Computed values

Al2Ga3InP6 (space group P-4m2), (110) in-plane biaxial strain of -1% | GFN1-xTB (tight binding) | strain-induced change in total energy 1.458 meV/atom | average in-plane stress (tensile positive) -1.061 GPa
NbTaO5 (space group C2/m), -2.4% strain applied along the [010] axis | SevenNet-l3i5+D3(BJ) (machine-learned potential) | strain-induced change in total energy 9.338 meV/atom | σ_uniaxial (tensile > 0) -7.030 GPa
AlGa2PAs2 (space group I-4m2), -0.75% strain applied along the [100] axis | DFT-PBEsol | strain-induced change in total energy 0.498 meV/atom | σ_uniaxial (tensile > 0) -0.899 GPa
BFN (space group P4/mmm), (110) in-plane biaxial strain of +0.8% | CHGNet 0.3.0 (machine-learned potential) | strain-induced change in total energy 1.083 meV/atom | average in-plane stress (tensile positive) 1.541 GPa
IrHfCaSrO6 (space group I-4), +0.75% strain applied along the [100] axis | MACE-MPA-0 (machine-learned potential) | strain-induced change in total energy 0.327 meV/atom | σ_uniaxial (tensile > 0) 1.085 GPa
cobalt dioxide, isolated sheet, ΔL/L_0 = +3.2% along the in-plane direction orthogonal to a shortest lattice vector, other dimensions clamped | PET-OMat-S (machine-learned potential) | strain-induced change in total energy 9.493 meV/atom | uniaxial stress as force per unit width (positive for tension) 4.008 N/m
In3Au2Sb (space group R3m), -2.25% equibiaxial strain in (0001), other strain components zero | DFT-PBE (remark: doubtful) | strain-induced change in total energy 10.84 meV/atom
SiGe (space group P2_1/m), (001) in-plane biaxial strain of -2% | Tersoff (force field) | strain-induced change in total energy 10.51 meV/atom | average in-plane stress (tensile positive) -4.066 GPa
InSc3N4 (space group P-43m), +1% equibiaxial strain in (111), other strain components zero | DFT-PBE | strain-induced change in total energy 2.668 meV/atom | average in-plane stress (tensile positive) 3.010 GPa
fluorite-type CuAl2 (space group Fm-3m), (001) in-plane biaxial strain of -3% | PET-OMat-S (machine-learned potential) | strain-induced change in total energy 14.06 meV/atom | average in-plane stress (tensile positive) -4.839 GPa
titanium mononitride, (110) in-plane biaxial strain of -1% | MEAM (force field) | strain-induced change in total energy 4.023 meV/atom | average in-plane stress (tensile positive) -6.875 GPa
Rh3OsB8 (space group Amm2), (001) in-plane biaxial strain of -1.6% | SevenNet-l3i5 (machine-learned potential) | strain-induced change in total energy 6.731 meV/atom | average in-plane stress (tensile positive) -7.479 GPa